Simulation summary

compound  symmetry  case  method  remark  E_f [eV]
tetragonal Cu3O4Sr  P4/mmm  neutral Ar interstitial defect, 32-atom cell, from the pure elements  r²SCAN  doubtful: the cells may be in different spin or electronic states, so their differences needn't come from the stated change  2.17
rhombohedral Ga2Ir2Ta2Zr  R-3m  neutral Ir antisite on the Ta site, 28-atom cell, from the pure elements  GGA-PBEsol  -  -0.23